wurtzite CdS [P63mc], at 300 K
functional: r²SCAN+rVV10
median free path (heat carriers): 88 nm
median speed (heat carriers): 1.7 km/s
median lifetime (heat carriers): 41 ps

KSnAsS5 [Pbam, no. 55], at 300 K
functional: r²SCAN+rVV10
median free path (heat carriers): 6.8 nm
median speed (heat carriers): 1.7 km/s
median lifetime (heat carriers): 3.6 ps